{"compound": "ideal beta-cristobalite GeO₂", "method": "GLLB-SC", "remark": "doubtful", "harmonic mean of the directional hole effective masses [m0]": 1.482}
{"compound": "B1 LiBr", "system": "at 1 gigapascals", "method": "DFT (PBE)", "remark": "doubtful", "harmonic mean of the directional hole effective masses [m0]": 1.057}
{"compound": "SrPbTi2O6", "space_group": "P4/mmm", "method": "DFT (PBEsol)", "remark": "doubtful", "harmonic mean of the directional hole effective masses [m0]": 1.401}
{"compound": "alpha-quartz SiO₂", "system": "(0001) in-plane biaxial strain of -1%", "method": "LAK", "remark": "doubtful", "harmonic mean of the directional hole effective masses [m0]": 3.330}
{"compound": "sodium cobalt oxide Na₃CoO₃", "space_group": "I4̄3m", "system": "uniaxial strain ∥ [001]: -0.75%", "method": "DFT (PBE)", "remark": "doubtful", "harmonic mean of the directional hole effective masses [m0]": 2.440}
{"compound": "NaInF4", "space_group": "R-3m", "method": "DFT (PBEsol)", "remark": "doubtful", "harmonic mean of the directional hole effective masses [m0]": 5.448}
{"compound": "Cu2GaAlO4", "space_group": "P-3m1", "system": "-1% biaxial strain in the (0001) plane", "method": "DFT (PBEsol)", "remark": "doubtful", "harmonic mean of the directional hole effective masses [m0]": 4.186}
{"compound": "ordered Zr₀.₅Ti₀.₅O₂", "space_group": "C2/m", "system": "uniaxial strain ∥ [010]: +1.6%", "method": "DFT (PBEsol)", "harmonic mean of the directional hole effective masses [m0]": 2.683, "strain-induced change in total energy [meV atom⁻¹]": 2.053, "uniaxial normal stress (compression negative) [GPa]": 3.335}
{"compound": "ordered Sn₀.₅Ge₀.₅Se", "space_group": "Pmc2₁", "system": "uniaxial strain ∥ [100]: -1%", "method": "rev-vdW-DF2", "harmonic mean of the directional hole effective masses [m0]": 0.358, "strain-induced change in total energy [meV atom⁻¹]": 0.383, "uniaxial normal stress (compression negative) [GPa]": -0.447}
{"compound": "Sn₃S₄Se₂", "space_group": "Cm", "method": "PBE+D3(BJ)", "remark": "doubtful", "harmonic mean of the directional hole effective masses [m0]": 0.776}
{"compound": "gallium aluminum sulfide GaAlS₃", "space_group": "Cc", "system": "(001) in-plane biaxial strain of +1.5%", "method": "GLLB-SC", "remark": "doubtful", "harmonic mean of the directional hole effective masses [m0]": 1.229}
{"compound": "GeZr₂O₆", "space_group": "C222", "method": "DFT-LDA", "remark": "doubtful", "harmonic mean of the directional hole effective masses [m0]": 3.087}
{"compound": "ordered In₀.₅Al₀.₅Sb", "space_group": "P4̄m2", "system": "uniaxial strain ∥ [100]: -0.5%", "method": "DFT (PBE)", "harmonic mean of the directional hole effective masses [m0]": 0.060, "strain-induced change in total energy [meV atom⁻¹]": 0.236, "uniaxial normal stress (compression negative) [GPa]": -0.327}
{"compound": "ordered W₀.₅Mo₀.₅S₁.₅Se₀.₅", "system": "two-dimensional structure, uniaxial strain of +1.6% in the sheet plane, transverse to the shortest primitive vector", "method": "GLLB-SC", "remark": "doubtful", "harmonic mean of the directional hole effective masses [m0]": 2.181}
{"compound": "ZnSiO₃", "space_group": "Cm", "method": "DFT (r2SCAN)", "remark": "doubtful", "harmonic mean of the directional hole effective masses [m0]": 1.478}
{"compound": "orthorhombic ZnSiN₂", "space_group": "Pna2₁", "method": "DFT (PBEsol)", "harmonic mean of the directional hole effective masses [m0]": 1.185}
{"compound": "ordered Sb₂Se₁.₅Te₁.₅", "space_group": "Pm", "method": "PBE+D3(BJ)", "remark": "doubtful: the gap is so narrow that the bands may be inverted", "harmonic mean of the directional hole effective masses [m0]": 0.535}
{"compound": "yttrium gallium nitride YGa₂N₃", "space_group": "Immm", "method": "DFT (PBE)", "remark": "doubtful", "harmonic mean of the directional hole effective masses [m0]": 0.300}
{"compound": "bismuth tantalum chloride BiTaCl₈", "space_group": "P2", "method": "PBE+D3(BJ)", "remark": "doubtful", "harmonic mean of the directional hole effective masses [m0]": 1.872}
{"compound": "HfSn3O8", "space_group": "P-4m2", "method": "DFT (PBEsol)", "harmonic mean of the directional hole effective masses [m0]": 1.553}
{"compound": "gallium scandium aluminum nitride Ga₃ScAl₂N₆", "space_group": "P31m", "system": "(0001) in-plane biaxial strain of +1%", "method": "DFT (PBEsol)", "harmonic mean of the directional hole effective masses [m0]": 1.015, "strain-induced change in total energy [meV atom⁻¹]": 2.468, "average in-plane normal stress (+ tensile, − compressive) [GPa]": 3.694}
{"compound": "sodium silver chloride NaAgCl₂", "space_group": "R3m", "method": "DFT (PBEsol)", "remark": "doubtful", "harmonic mean of the directional hole effective masses [m0]": 1.013}
{"compound": "yttrium scandium aluminum nitride YSc₂AlN₄", "space_group": "Cm", "method": "DFT (PBE)", "remark": "doubtful: the gap is so narrow that the bands may be inverted", "harmonic mean of the directional hole effective masses [m0]": 0.423}
{"compound": "ordered In₁.₅Ga₀.₅O₃", "space_group": "R3", "system": "(0001) in-plane biaxial strain of -2.4%", "method": "DFT (PBEsol)", "remark": "doubtful", "harmonic mean of the directional hole effective masses [m0]": 2.359}